Computed values

With HISS, we obtain for an O self-interstitial (O(i)) in monoclinic hafnia (net spin 1 μB at charge -1 and 0 μB at charge -2) (remark: one charge is never the lowest (negative U); such values missed their lab check) an E_em^vert (e⁻ capture, initial q = -1) of 1.91 eV and a vertical absorption energy for exciting an electron from the defect at charge -2 to the conduction band of 5.68 eV.